Calculated properties

| compound | case | method | remark | result |
|---|---|---|---|---|
| amorphous SiO₂ with 4.1 OH/nm² | H2O adsorbed on a full inhibitor layer of ethanol (bound by EtOH + OH* → C2H5O* + H2O; 3.4 per nm²), 1.45 nm² cell | transition-state theory on r2SCAN+rVV10 | this method missed its lab check on layers' densities and losses; one patch of a glass that a learned potential made; the slab has a lower form | Arrhenius activation energy of molecular desorption at 250 °C 0.51 eV; log10 of the prefactor of molecular desorption in s⁻¹ at 250 °C 16.5; lg(k_des/s⁻¹), molecular desorption, T = 150 °C 10.4; lg(k_des/s⁻¹), molecular desorption, T = 250 °C 11.6; lg(k_des/s⁻¹), molecular desorption, T = 350 °C 12.4; lg(k_des/s⁻¹), molecular desorption, T = 450 °C 12.9 |
| amorphous Si3N4 with 4.3 NH2 and 4.3 NH per nm² | TaCl5 adsorbed, 1.16 nm² cell | transition-state theory on ωB97M-V//r2SCAN+rVV10 | not checked against measurements; includes a surface proton's move; one patch of a glass that a learned potential made; the slab has a lower form | Arrhenius activation energy of molecular desorption at 250 °C 2.01 eV; lg(k_des/s⁻¹), molecular desorption, T = 150 °C -5.5; lg(k_des/s⁻¹), molecular desorption, T = 250 °C -0.9; lg(k_des/s⁻¹), molecular desorption, T = 350 °C 2.2; lg(k_des/s⁻¹), molecular desorption, T = 450 °C 4.4 |
| amorphous Al₂O₃ with 7.2 OH/nm² | MoO2Cl2 adsorbed on a full inhibitor layer of iodoethane (bound by EtI + H* → C2H5* + HI; 4.5 per nm²), less one molecule per cell,, 1.11 nm² cell | transition-state theory on HSE06-D3(BJ)//r2SCAN+rVV10 | not checked against measurements; one patch of a glass that a learned potential made; the slab has a lower form; with estimated vibrations | Arrhenius activation energy of molecular desorption at 400 °C 1.20 eV; lg(k_des/s⁻¹), molecular desorption, T = 250 °C 6.2; lg(k_des/s⁻¹), molecular desorption, T = 400 °C 8.8; lg(k_des/s⁻¹), molecular desorption, T = 550 °C 10.5 |
| bare Ru(0001) | 2,2,6,6-tetramethyl-3,5-heptanedione (enol) adsorbed, 1.57 nm² cell | transition-state theory on rev-vdW-DF2//r2SCAN+rVV10 | this method missed its lab check on desorption | Arrhenius activation energy of molecular desorption at 250 °C 1.98 eV; lg(k_des/s⁻¹), molecular desorption, T = 150 °C -3.3; lg(k_des/s⁻¹), molecular desorption, T = 250 °C 1.2; lg(k_des/s⁻¹), molecular desorption, T = 350 °C 4.3; lg(k_des/s⁻¹), molecular desorption, T = 450 °C 6.4 |
| bare TiN(100) | tricarbonyl(1,3-cyclohexadiene)ruthenium adsorbed on a full inhibitor layer of acetic acid (bound by AcOH → C2H3O2* + ½ H2; 5.6 per nm²), less one molecule per cell,, 1.78 nm² cell | transition-state theory on optB88-vdW//r2SCAN+rVV10 | not checked against measurements; with estimated vibrations | Arrhenius activation energy of molecular desorption at 250 °C 1.41 eV; lg(k_des/s⁻¹), molecular desorption, T = 150 °C 2.9; lg(k_des/s⁻¹), molecular desorption, T = 250 °C 6.2; lg(k_des/s⁻¹), molecular desorption, T = 350 °C 8.3 |
| bare tungsten(110) | HfCl4 adsorbed on a full inhibitor layer of pyrrole (bound by pyrrole → C4H4N* + ½ H2; 4.7 per nm²), less one molecule per cell,, 1.48 nm² cell | transition-state theory on optB88-vdW//r2SCAN+rVV10 | not checked against measurements; with estimated vibrations | Arrhenius activation energy of molecular desorption at 250 °C 1.18 eV; lg(k_des/s⁻¹), molecular desorption, T = 150 °C 4.3; lg(k_des/s⁻¹), molecular desorption, T = 250 °C 7.0; lg(k_des/s⁻¹), molecular desorption, T = 350 °C 8.8 |